Calculations on NaCuC2 [P4/mmm] with GGA-PBEsol yield a B_0 of 46 GPa.
With r²SCAN, we obtain for the (100) surface of Au2Zn3 [Fdd2] (4.6 Å film) a DOS within ~0.2 eV of E_F of 0.359 states/eV per atom.
Calculations on IrRhPd [P-3m1] with TM yield a calculated band gap E_g of 0.0 eV.
Calculations on Fe2Pd3Pt3 [Fmmm] with r²SCAN (remark: not the ground state) yield a DOS within ~0.4 eV of E_F of 0.731 states/eV per atom, a near-E_F spin polarization of -36.85 %, a maximum local spin moment of 3.572 μB, an orbital magnetic moment of the most magnetic element of 0.071 μB and a FePd3–FePt3 mixing energy (Pm-3m endmembers as reference) of -14.65 meV atom⁻¹.
With r2SCAN+D3(BJ), we obtain for Fe(Sb) (3-fold site) in Sb2AsS2 [C2/m] (1 in 12) a calculated largest spacing between adjacent energy levels near the Fermi level of 0.298 eV and a calculated ε(lowest unoccupied) − ε(highest occupied) of 0.298 eV.
Calculations on the (100) surface of CuNb2O6 [P-1] (10.9 Å film) with r2SCAN+D3(BJ) (remark: not the ground state; doubtful: it includes the strain energy of another functional's geometry) yield a surface energy per unit area of 1.0 J/m^2.
With r²SCAN, we obtain for a (010) slab of SrHN [Cmcm] (12.6 Å film) an E_vac − E_VBM of 2.3 eV.
Calculations on Ca2Pt2GaSn3 [Cm] with PET-MAD-S 1.6 (machine-learned potential) yield a frequency of the lowest Γ-point optical mode (negative values denote imaginary frequencies) of 60.57 1/cm.
With r²SCAN, we obtain for MnCoFe6Pt2Ni6 [Cm] a net magnetic moment μ of 1.8 μ_B/atom.
Calculations on InAlGa2P3Sb [Pm] with MACE-MPA-0+D3(BJ) (machine-learned potential) yield a formation energy from the elements of -0.3 eV/atom.
Calculations on BaPtBi3 [P1] with r²SCAN yield a lattice constant a of 6.631 Å, a lattice parameter b of 6.640 Å and a c of 7.133 Å.
Calculations on Al2InGaSe2S2 [Cm] with r2SCAN+D3(BJ) yield a hole effective mass (harmonic mean over directions) of 0.423 mₑ.
With GGA-PBEsol, we obtain for TiV2Ru [F-43m] an elastic stiffness coefficient c44 of 50.18 GPa, a Poisson's ratio ν_H in the Hill approximation of 0.360, a longitudinal sound speed in the polycrystalline material of 6.266 km/s, an isotropic aggregate V_S of 2.927 km/s and a Debye temperature from elastic constants of 411.8 K.
With HSE, we obtain for S substituting for Se in stannite Cu2CdGeSe4 [I-42m] (1 in 16) a calculated largest spacing between adjacent energy levels near the Fermi level of 0.895 eV and a calculated ε(lowest unoccupied) − ε(highest occupied) of 0.895 eV. When undoped Cu2CdGeSe4 (α, stannite type, I-42m) is measured, the band gap is 1.2 eV.
Calculations on Vac(Se)^× (site 1 of 2) in Cd5Zn5S8Se2 [Cm] (40-atom cell) with HSE yield a calculated largest spacing between adjacent energy levels near the Fermi level of 2.162 eV and a calculated ε(lowest unoccupied) − ε(highest occupied) of 2.162 eV.
With HSE, we obtain for a (100) slab of ZrPd3 [I4/mmm] (7.9 Å film) a DOS within ~0.2 eV of E_F of 0.233 states/eV per atom.